With ωB97M-V//ωB97X-D3(BJ), we obtain for the gas-phase EI fragmentation of Ni(allyl) giving [allyl]⁺ + Ni + 2e⁻ (remark: not checked against measurements; unsure, as CCSD(T) disagrees) a thermodynamic threshold (T = 0 K) of 10.02 eV.